Simulation summary

- AbA CaC stacking configuration of the H-MoSTe-on-MoSe₂ bilayer (S-Mo-Te, S facing MoSe₂), site letters run upward, cations lowercase and anions uppercase, layers constrained to equal in-plane lattice constants: HSE06-D3(BJ) on r2SCAN+rVV10 geometries (remark: not checked against measurements) dipole potential step (upper vacuum relative to lower vacuum) 1591.9 mV